Simulation summary

spin-polarized r2SCAN+rVV10 on geometries relaxed without spin run on polar Pca2_1 ZrO2(001) slab between the Ti faces of two TiN(111) electrodes shorted together, 8 cation planes thick, rock-salt TiN strained to fit the film, abrupt single-domain model, polarization counted from cubic fluorite, with 1/2 O removed and 1/2 N added for each outermost cation at its top interface, polarized away from the top interface (remark: not checked against measurements; includes any change in the interface's reconstruction) finished: energy change from the stoichiometric interface (relative to O2 and N2 at 0 K, uncorrected) = 2.05 eV per O replaced